DFT results

| compound | space group | functional | silver electric field gradient (Vzz) [×10²¹ V/m²] | Ag quadrupolar asymmetry parameter ηQ | cobalt electric field gradient (Vzz) [×10²¹ V/m²] | Co quadrupolar asymmetry parameter ηQ | Co quadrupolar coupling constant CQ (absolute value) [MHz] | Co NQR frequency ν_NQR (highest line) [MHz] |
|---|---|---|---|---|---|---|---|---|
| AgCoInF₆ | P3̄1c | r2SCAN+U | 0.135 | 0.00 | 9.57 | 0.00 | 97.2 | 20.8 |